Within DFT-PBE, ordered W0.75Mo0.25 (010) [Cmmm, no. 65] (film 4.5 angstroms in thickness) is found to have a surface energy σ of 3.0 J/m2.